We ran PBEsol on monoclinic Co8IrAg2Cu (space group Pm) and found that its average nearest-neighbor distance around Co (CN = 12) is 2.546 angstrom and its average nearest-neighbor distance around Ir (CN = 12) is 2.550 angstrom.